Computed values

crystal & space group & case & theory & remark & formation energy [eV/atom] & lab value \\
\hline
rhombohedral InGaO$_3$ & R32, rhombohedral & - & SevenNet-l3i5 (machine-learned potential) & - & -1.65 & - \\
rhombohedral FeNiGe$_2$O$_6$ & R$\bar{3}$, rhombohedral & - & RPBE & not the ground state; doubtful: it includes the strain energy of another functional's geometry & -1.10 & - \\
monoclinic Ba$_2$NiOF$_5$ & C2/c, monoclinic & - & PBE+U & - & -3.17 & - \\
WMoS6 & P4mm & - & DFT-r2SCAN & - & -0.15 & - \\
YFe6Ga2Ge4 & Cmcm & - & DFT-PBE & - & -0.27 & - \\
LiNbO3-type magnesium metatitanate & - & - & DFT-PBE & doubtful: it includes the strain energy of another functional's geometry & -2.92 & MgTiO3 (R-3): formation enthalpy -1576.2 kJ/mol \\
cubic SiSn & Fm$\bar{3}$m, cubic & - & PBE+SOC & doubtful: it includes the strain energy of another functional's geometry & 0.36 & - \\
MoSSe & - & 2D sheet & DFT-PBEsol & - & -0.84 & - \\
trigonal Ta$_2$WC$_3$ & P$\bar{3}$m1, trigonal & - & DFT-PBEsol & - & -0.38 & - \\
orthorhombic Sn$_2$SeTe$_3$ & Imm2, orthorhombic & - & DFT-PBE & doubtful: it includes the strain energy of another functional's geometry & -0.10 & - \\
trigonal HfTa$_2$S$_5$Se & P3m1, trigonal & - & DFT-PBE & doubtful: it includes the strain energy of another functional's geometry & -1.21 & - \\
epsilon-FeSi & P213 & - & DFT-PBE & - & -0.46 & formation enthalpy -78 kJ/mol \\